Calculated properties

| crystal | case | theory | remark | Bader charge of Ga (ground state) [e] | Bader charge of Ga (with the core hole, counting its charge) [e] |
|---|---|---|---|---|---|
| hydroxylated β-Ga2O3(010), with 5.8 terminal OH and 5.8 bridging OH per nm² | surface Ga atom (bonded to 4 O, and to 2 O of the adsorbate; 1.9 Å below the adsorbate-free surface's top heavy atom) beside the adsorbed product of the step OH* + CF3COOH → O2CCF3* + H2O, coverage 0.73 per nm² | r2SCAN on r2SCAN+rVV10 geometries | the product may have lower forms | 1.98 | 2.37 |